DFT results

| compound | space group | system | method | remark | result |
|---|---|---|---|---|---|
| GeSi11 | R3 | neutral Si vacancy (site 3 of 7), 48-atom cell | r2SCAN+rVV10 | - | calculated gap between filled and empty levels 0.000 eV |
| TaNbIn | I4mm, no. 107 | neutral vacant Ta site, 27-atom supercell, referenced to the pure elements | r2SCAN | - | formation energy 1.9 eV |
| Na2Li2HfO4 | C2/m, no. 12 | - | TASK | - | calculated widest gap near the Fermi level 5.536 eV; calculated gap between filled and empty levels 5.536 eV |
| La2AsN | P4/mmm, no. 123 | - | PBEsol | - | energy of mixing from LaN and LaAs in the Fm-3m structure 378.8 meV/atom |
| MgAg2SiS4 | I-42m, no. 121 | - | r2SCAN0 | - | calculated widest gap near the Fermi level 3.612 eV; calculated gap between filled and empty levels 3.612 eV |
| CoNiCu3(11-20) | R3m, no. 160 | 7.4 Å thick film | r2SCAN+rVV10 | - | work function 4.5 eV |
| Hf2Sn3S4Se6 | P3m1 | neutral Sn interstitial, 45-atom cell, from the pure elements | LDA | doubtful: it includes the strain energy of another functional's geometry | formation energy 0.0 eV |
| SrMg2InGe | I4mm, no. 107 | neutral vacant Sr site, supercell of 25 atoms | r2SCAN+rVV10 | - | density of states within about 0.4 eV of the Fermi level 0.252 states/eV per atom |
| ordered In0.25Al0.75N | P21, no. 4 | Si incorporated on the N sublattice (site 1 of 4), site fraction 1/16 | r2SCAN | - | substitution energy 7.1 eV |
| Ti3Ru(010) | Cmcm, no. 63 | 8.8 Å thick film | HSE12s | - | work function 4.2 eV |
| Co5NiAg2 | Cm, no. 8 | neutral vacant Co site (site 1 of 5), supercell of 24 atoms | PBEsol+DMFT | - | largest lasting moment of a d shell in the paramagnet 1.353 μB; largest instantaneous moment of a d shell 1.776 μB |
| Cu2AlBS4(100) | I-4, no. 82 | 7.6 Å thick film | LDA | doubtful: it includes the strain energy of another functional's geometry | surface energy 1.3 J/m² |
| AgCu2PS4 | Pmn21 | I substituting for S (site 2 of 3), 1 in 16 | PBEsol+D3(BJ) | - | net spin moment of the cell 0.978 μB; largest spin moment on one atom 0.163 μB |
| CuFe2S3(010) | Pnma, no. 62 | 14.4 Å thick film | PET-OMAD-S (machine-learned potential) | - | surface energy 0.8 J/m² |
| Cu2ZnGeS2Te2 | Fmm2, no. 42 | Bi incorporated on the Ge sublattice, site fraction 1/4 | SevenNet-0 (machine-learned potential) | - | substitution energy 0.2 eV |
| ScMn2Al5 | I4/mmm, no. 139 | neutral vacant Sc site, supercell of 32 atoms | WC | - | density of states within about 0.4 eV of the Fermi level 0.553 states/eV per atom; spin polarisation near the Fermi level -16.89 %; net spin moment of the cell 19.69 μB; largest spin moment on one atom 2.513 μB |